AlN (aluminum nitride), N-site C, charge +1, spin 1, about C1 symmetry, nucleus: Al with 3 N at 1.84 to 1.87 Å and 1 C at 2.06 Å, 2.06 Å from the atom with the most spin | DD-PBE0 on HSE06 geometries (remark: the isotropic part lacks core polarization) | ²⁷Al Fermi contact coupling A_iso -7.34 MHz | b(²⁷Al) = (A∥ − A_iso)/2 7.27 MHz
corundum (alumina), Al-site P, charge -1, spin 1/2, about C3 symmetry, nucleus: Al with 6 O at 1.85 to 1.99 Å, 4.62 Å from the atom with the most spin, mean of 3 alike | HSE06 (remark: the isotropic part lacks core polarization) | ²⁷Al Fermi contact coupling A_iso 2.16 MHz | b(²⁷Al) = (A∥ − A_iso)/2 0.36 MHz
Si2N2O (Cmc21), Al on Si's site, charge +1, spin 1, about C1 symmetry, nucleus: Al with 1 O at 1.67 Å and 3 N at 1.79 to 1.90 Å, part of the defect, 1.88 Å from the atom with the most spin | PBEsol on HSE06 geometries (remark: the isotropic part lacks core polarization) | ²⁷Al Fermi contact coupling A_iso -14.0 MHz | b(²⁷Al) = (A∥ − A_iso)/2 -0.18 MHz